compound	case	method	remark	result
decomposition of surface-bound CH3OH to surface-bound CH2OH and H on Ru(0001) with 11.8 coadsorbed F atoms per nm²	surface cell area 1.02 nm²	harmonic transition-state theory on r2SCAN+rVV10//rev-vdW-DF2	the same calculation in rev-vdW-DF2 missed its lab check on clean surfaces' barriers; the barrier may be too high, as the path starts above the reactants' lowest state; any barrier to entering the layer is left out	log10 of the reaction probability per collision from the gas (300 °C, if the layer doesn't block it) -5.4
surface reaction SiH2Cl2_ads → SiH2Cl_ads + Cl_ads on single-crystal Rh(100)	-	harmonic transition-state theory on optB88-vdW//rev-vdW-DF2	the same calculation in rev-vdW-DF2 missed its lab check on barriers; it probably has a faster way to split; no saddle was found on the path; a reactant or product has no intact minimum; further bonds break past the saddle	log10 of the reaction probability per collision from the gas (300 °C) 0.0
the reaction Ru(EtCp)2* → Ru(cyclo[C(CHCH3)CHCHCHCH])(EtCp)* + H* on Al-terminated RuAl(100) precovered with 1.2 (EtCp) per nm²	1.61 nm² cell	harmonic transition-state theory on RPBE//rev-vdW-DF2	the layer rearranges into a higher form than its reference, and a lower one may exist; the search may have missed a lower arrangement of the layer; may be too fast, as any rise to the separated fragments isn't counted	log10 of the reaction probability per collision from the gas (300 °C, if the layer doesn't block it) -29.1
ScBr3* → ScBr2* + Br* on Al/Sc-terminated Al3Sc(111) with 8.6 preadsorbed CH3 per nm²	surface cell area 1.16 nm²	harmonic transition-state theory on r2SCAN+rVV10//rev-vdW-DF2	the same calculation in rev-vdW-DF2 missed its lab check on clean surfaces' barriers; the barrier may be too high, as the path starts above the reactants' lowest state; the saddle has no imaginary mode on a rigid slab; may be too fast, as any rise to the separated fragments isn't counted	log10 of the reaction probability per collision from the gas (300 °C, if the layer doesn't block it) -7.9
dissociation of adsorbed CH3CH2OH into adsorbed CH3CHOH and H on PF3-precovered Ir(111) (2.9 PF3 per nm²)	surface cell area 1.03 nm²	harmonic transition-state theory on r2SCAN+rVV10//rev-vdW-DF2	the same calculation in rev-vdW-DF2 missed its lab check on clean surfaces' barriers; any barrier to entering the layer is left out	log10 of the reaction probability per collision from the gas (300 °C, if the layer doesn't block it) -0.4
surface reaction HCOOH(ads) → HCO(ads) + OH(ads) on (CH3)3CN-covered Mo(110) (2.9 (CH3)3CN per nm²)	surface cell area 1.75 nm²	harmonic transition-state theory on RPBE//rev-vdW-DF2	any barrier to entering the layer is left out	log10 of the reaction probability per collision from the gas (300 °C, if the layer doesn't block it) -8.9
Si2H6* → SiH3SiH2* + H* on Ni/Si-terminated NiSi(111) with 2.6 preadsorbed PF3 per nm²	surface cell area 1.16 nm²	harmonic transition-state theory on RPBE//rev-vdW-DF2	the layer rearranges into a higher form than its reference, and a lower one may exist; any barrier to entering the layer is left out	log10 of the reaction probability per collision from the gas (300 °C, if the layer doesn't block it) -13.7
chlorine transfer to the surface (SiHCl3* → SiHCl2* + Cl*) on tetragonal MoSi2(112) with Si termination and an initial Si adatom density of 16.9 nm⁻²	surface cell area 1.24 nm²	harmonic transition-state theory on RPBE//rev-vdW-DF2	the layer has a lower arrangement that the search missed; the surface itself rearranges; counts from the reactant's rearranged layer; the top may be too high, as its layer is in a higher form than the reactant's	log10 of the reaction probability per collision from the gas (300 °C) -12.6
cleavage of SiH3N(CH3)2* into SiH2N(CH3)2* + H* on a tetragonal WSi2(112) slab terminated by Si and pre-covered by 9.6 CO per nm²	surface cell area 1.24 nm²	harmonic transition-state theory on optB88-vdW//rev-vdW-DF2	the same calculation in rev-vdW-DF2 missed its lab check on clean surfaces' barriers; the layer has a lower arrangement that the search missed; the barrier may be far too high, as the path may not begin at the reactant's lowest pose; the saddle has no imaginary mode on a rigid slab; the surface itself rearranges; counts from the reactant's rearranged layer; the search may have missed a lower arrangement of the layer; may include a further rebuilding of the surface; the layer is metastable; any barrier to entering the layer is left out; may be too fast, as any rise to the separated fragments isn't counted	log10 of the reaction probability per collision from the gas (300 °C, if the layer doesn't block it) -5.9
reaction TiCpCl3* → TiCpCl2* + Cl* on Si-terminated C54-TiSi2(111) precovered with 7.3 CH3 per nm²	surface cell area 1.36 nm²	harmonic transition-state theory on rev-vdW-DF2	this method missed its lab check on clean surfaces' barriers; the barrier may be too high, as the path starts above the reactants' lowest state; the surface itself rearranges; counts from the reactant's rearranged layer; the top may be too high, as its layer is in a higher form than the reactant's; may include a further rebuilding of the surface; may be too fast, as any rise to the separated fragments isn't counted	log10 of the reaction probability per collision from the gas (300 °C, if the layer doesn't block it) -9.9
decomposition of Si3H8* to SiH3SiH2SiH2* + H* over silicon-terminated NbSi2(10-12) with preadsorbed bromine (6.5 atoms/nm²)	surface cell area 1.53 nm²	harmonic transition-state theory on RPBE//rev-vdW-DF2	the surface itself rearranges; the layer rearranges into a higher form than its reference, and a lower one may exist; the barrier may be far too high, as the top wasn't joined to the reactant; getting through the layer probably has a higher barrier; no saddle, as the path falls straight to the products	log10 of the reaction probability per collision from the gas (300 °C, if the layer doesn't block it) -16.6
the reaction SiH3CH3* → SiH2CH3* + H* on Si-terminated IrSi(011) (axes b < a < c) precovered with 4.4 PF3 per nm²	1.57 nm² cell	harmonic transition-state theory on RPBE//rev-vdW-DF2	any barrier to entering the layer is left out	log10 of the reaction probability per collision from the gas (300 °C, if the layer doesn't block it) -13.2